DFT results

Formula  Space group  Case  Theory  Remark  Result
bixbyite diindium trioxide  #206  Ti_In-C_O complex, charge +2, C1 symmetry  PBEsol at r2SCAN's lattice  -  bond length r(C–O) in the defect centre 1.372 angstrom
Si–N bond cleavage in water of the SiRN model cluster Si(SiH3)3–NHSiH3 by H3PO4  -  3 further explicit waters, etchant at 1 mol/L, direct path with no adduct  r2SCAN-D4/SMD//B3LYP-D4  this method missed its lab check; no saddle was found, so a constrained structure stands in for it  ΔG‡ relative to separated reactants (Si-O forming, Si-N breaking, 25 °C) 65.2 kJ/mol
monoclinic zirconium(IV) oxide  -  As_O, on the O site with 4 Zr neighbours at a mean 2.21 Å, net spin 1 μB at charge +4 and 0 μB at charge +3  HSE06 + one-dimensional multiphonon theory  it has rearranged away from the named sites; one charge is never the lowest (negative U); the host also self-traps holes; the repulsion is overstated; depends on where the coupling is taken; such values missed their lab check badly, and real capture can be far faster  direct nonradiative multiphonon hole capture cross section at T = 300 K, initial charge state +3 1.6e-23 cm²; direct nonradiative multiphonon hole capture cross section at T = 450 K, initial charge state +3 2.7e-22 cm²; hole trapping coefficient at 300 K via direct multiphonon emission, trap charge state +3 prior to capture 9.9e-17 cm³/s; apparent activation energy E_σ for hole capture at charge +3, from the cross-section near 300 K 0.19 eV
hydroxylated monoclinic HfO2(001) with 7.6×10¹⁴ cm⁻² bridging OH groups  -  reaction O-H* + Ta(NtBu)(NEt2)3 → O-Ta(NtBu)(NEt2)2* + HNEt2 (first ligand exchange), 1.06 nm² cell  HSE06-D3(BJ)//r2SCAN+rVV10  not checked against measurements  ΔE_ads before reaction (negative if bound) -1.90 eV; E(separated products) − E(separated reactants) -1.08 eV; E(separated products, best site found) − E(separated reactants) -2.80 eV; energy change from separated reactants to products still adsorbed on the surface -2.04 eV; E_des of the gaseous product 0.96 eV
MFM capacitor at V = 0 (film: Pca21 HfO2 (001), both electrodes: Ru (0001))  -  8 cation planes thick, hcp Ru strained to fit the film, abrupt single-domain model, polarization counted from cubic fluorite  RPBE on r2SCAN+rVV10 geometries  the same calculation in r2SCAN+rVV10 missed its lab check; the electrode is strained by up to 6.4%; includes any change in the interface's bonding  n-type Schottky barrier for P away from the electrode relative to P toward it -0.47 eV
W atom inserted into amorphous Ta2N  -  relaxed from the largest voids, mean over sites  RPBE on r2SCAN geometries  not checked against measurements; a learned potential made the glass; the glass settled further at some sites; an estimate, as the glass settled further at some sites  E_sol (ref. bulk W) 0.72 eV
Ru(10-10) with 1.1 F per nm² on its terrace  -  etch step *RuO3 + *F → RuO3F(g) (the Ru is an adatom, and takes F from the terrace), 0.92 nm² cell  r2SCAN+rVV10  r2SCAN+rVV10's magnetism here may be an artefact  ZPVE correction to the energy barrier measured from the first point of the pathway -0.01 eV
α-AlF3(01-12) carrying one AlF3 adspecies  -  ligand transfer F* + HI → I* + HF, which hands I to the added Al atom (originally bonded to 5 F), 1.92 nm² cell  RPBE//r2SCAN+rVV10  r2SCAN+rVV10 missed its lab check on barriers; the barrier may be largely the molecule's release from another site  intrinsic barrier from the adsorbed state 1.12 eV; saddle-point energy relative to the separated reactants 1.01 eV; transition-state energy relative to the adsorbed products 0.73 eV
Ge(111), with one H on each top Ge atom  -  etch step (*Ge)GeHF2 → *GeF + GeHF(g) (GeHF leaving), 1.25 nm² cell  rev-vdW-DF2//r2SCAN+rVV10  r2SCAN+rVV10 missed its lab check on desorption  reaction energy E_rxn with the separated products as the final state 1.71 eV
hydroxyl-terminated hexagonal La2O3(0001) with a surface OH density of 10.0 nm⁻²  -  Cl atom (bonded to Hf, and to La of the surface) of intact adsorbed HfCl4, coverage 0.83 per nm²  r2SCAN+rVV10  one of several forms of this termination; the surface is metastable, as it has a lower form; a bond of the surface opens  r(Cl-Hf) 2.50 angstrom; Cl–La bond length to the surface 3.13 angstrom; height along the surface normal, measured from the adsorbate-free slab's topmost heavy atom 1.2 angstrom
cubic Ta (elemental tantalum)  #229  S–vacancy complex, vacancies in equilibrium, under 1 bar each of H2S and H2, if no compound forms  r²SCAN  not checked against measurements  log10 of the sulfur solubility (atoms per host atom) at 100 °C -4.8; log10 of the sulfur solubility (atoms per host atom) at 400 °C -3.3; log10 of the sulfur solubility (atoms per host atom) at 800 °C -2.4
Sc-N bond breaking by HF(aq) plus H3O⁺(aq) in ScN modeled as a ScF2(H2O)-NHSc(OH)2(H2O) cluster  -  3 further explicit waters, etchant at 1 mol/L, its parts already together, a path on which the metal first binds the new group  r2SCAN-D4/SMD//B3LYP-D4  this method missed its lab check; the change with temperature is unreliable; the metal has fewer neighbors than in many solids, so may react far more easily than its film; the metal may hold too few waters; ωB97M-V's barriers on metals are below measured ones; forms with a further bridge, which can be much lower, were left out  log10 of the per-bond transition state theory rate in s⁻¹ at 80 °C with 1 M preformed etchant complex 5.3
gas-phase dissociation YEt2(OH) → YEt2 + OH  -  -  B2GP-PLYP-D3(BJ)//ωB97X-D3(BJ)  not checked against measurements  D_0 5.57 eV
short-circuited metal-insulator-metal stack (metal: Pt(111), insulator: wurtzite AlN(0001))  -  8 cation planes thick, fcc Pt strained to fit the film, abrupt single-domain model, with 1 N removed and 1 O added for each outermost cation at its top interface, polarized toward the top interface  TASK on r2SCAN+rVV10 geometries  not checked against measurements; an electrode reconstructed  E_⊥ in the film (normal to the film plane, negative if opposing P) -17.4 MV/cm
cyclo[CCHCHCHCH] adsorbed on Si-terminated NiSi2(111) precovered with 5.2 CH3 per nm²  -  1.15 nm² cell  rev-vdW-DF2  -  shortest C–Si bond length between adsorbate and surface 1.92 angstrom; shortest C–Ni bond length between adsorbate and surface 2.07 angstrom; longest carbon-carbon bond length in the adsorbate 1.50 angstrom; internal C-H bond length of the adsorbate 1.09 angstrom
non-crystalline In–Ga–Zn oxide with [In]:[Ga]:[Zn] = 4:1:1  -  O atom (bonded to 4 In; 2.77 Å from the defect) at an O vacancy holding one H (charge +1; as H on metal; the missing O was bonded to 3 In and 1 Zn; nearest metals In at 2.2 Å, In at 2.3 Å, Zn at 2.5 Å, In at 2.6 Å and Ga at 3.3 Å)  LAK on r2SCAN geometries  such values missed their lab check; a learned potential made the glass  ¹⁷O NMR quadrupolar coupling parameter C_Q 2.47 MHz
InGaAs2 (indium gallium arsenide)  -  arsenic recoil atom, CuAu-ordered zinc blende structure, bonded to 2 Ga and 2 In, 144-atom cell at 0 K, kicked along [0.53 -1 -0.79], 57° from pointing at a bonded neighbour, on a line that passes 1.5 Å from the In atom 4.7 Å ahead  r2SCAN molecular dynamics  -  maximum kinetic energy of any atom other than the PKA at a recoil energy of 6.91 eV 0.4 eV; maximum kinetic energy of any atom other than the PKA at a recoil energy of 8.29 eV 0.7 eV; maximum kinetic energy of any atom other than the PKA at a recoil energy of 9.95 eV 0.9 eV; maximum kinetic energy of any atom other than the PKA at a recoil energy of 10.9 eV 0.9 eV; maximum kinetic energy of any atom other than the PKA at a recoil energy of 11.9 eV 0.4 eV
amorphous Ga-Zn oxide (Ga:Zn = 5:1)  -  O atom (neighbours Ga at 1.90 Å (which has 5 O), Ga at 1.95 Å (6 O), Zn at 1.97 Å (4 O); 2.69 Å from the defect) at interstitial H (charge -1; as H on metal; nearest metals Ga at 1.5 Å, Zn at 2.0 Å, Ga at 3.0 Å, Ga at 3.3 Å and Ga at 3.3 Å)  r²SCAN  not checked against measurements; a learned potential made the glass; usually not the lowest form at this charge; includes a lasting rearrangement of the glass; without the cell's charged background, about 0.2 eV higher per unit of positive charge; with the core hole its sign may differ  initial-state oxygen 1s core-electron binding energy minus its mean value in the film without defects -1.08 eV; initial-state ΔBE(O 1s) vs. the same atom without the defect -0.91 eV
In2O3 (Ia-3) with Te on 3.12% of the In sites (9.5×10²⁰ cm⁻³)  -  periodic array of neutral dopants, site beside 6 O, at the undoped r2SCAN lattice, site symmetry 3, no spin-orbit coupling  r²SCAN  not checked against measurements; another form is close in energy, and other methods may prefer it  doped-to-undoped band velocity ratio at the Fermi surface, corrected for supercell band folding 0.90; Bloch character of the unfolded band at the Fermi energy 83 %; relative Te weight in the band's Fermi-surface states 2.9 %; percentage contribution of the replaced atom to the undoped band at the Fermi level 1.8 %
the reactant complex of the gas-phase silylation RhCl3 + SiH2Cl2 → Rh(SiHCl2)Cl2 + HCl  -  singlet  r2SCAN-D4//ωB97X-D3(BJ)  not checked against measurements; a ground state's spin is unsure  ΔH_298 with respect to the isolated reactants -79.1 kJ/mol
the aqueous equilibrium [Ru(C2O4)(H2O)4] + C2O4²⁻ ⇌ [Ru(C2O4)2(H2O)2]²⁻ + 2 H2O  -  ligand, in any protonation state: oxalate  PBE0-D3(BJ)/SMD//B3LYP-D4 with no outer waters  the same calculation in ωB97M-V/SMD missed its lab check; the method's mean absolute error on like measurements is 10.0 log units  log10 of the stability constant at 25 °C 11.0
antiferrodistortive strontium titanium trioxide  -  Cr_Ti, charge +2, atom: Ti with 6 O at 1.82 to 2.21 Å, 3.9 Å from the defect  r2SCAN ΔSCF  such values missed their lab check, which had only other elements; metastable, as the same atoms form a lower defect  Ti 2p core-level binding energy shift from the defect-free crystal -0.06 eV; initial-state contribution to the Ti 2p core-level shift relative to the perfect crystal -0.14 eV; final-state term of the Ti 2p CLS (referenced to the defect-free bulk) 0.08 eV
HfZrO4 (hafnium zirconate)  #7  V_Zr-V_O complex, on the O site with 2 Hf + 2 Zr neighbours at a mean 2.19 Å, net spin 0 μB at charge +2 and 1 μB at charge +1, in a metastable form at charge +1  DD-r2SCAN  a lower electronic state was found; one vibration describes it poorly; the carrier changes its orbital on the way; the host also self-traps holes; such barriers missed their lab check, and real ones can be far lower  E_b,p (classical, CC diagram, q = +1 before capture) 0.51 eV; Marcus barrier for hole capture in charge state +1 0.24 eV
reaction Rh(EtCp)(cod)* → Rh(cyclo[CCH2CH2CHCHCH2CH2CH])(EtCp)* + H* on Rh(211) precovered with 1.1 (EtCp) per nm²  -  1.78 nm² cell, cod: 1,5-cyclooctadiene  RPBE//rev-vdW-DF2  DFT didn't follow the whole path  apparent activation energy relative to the gas-phase reactant 2.05 eV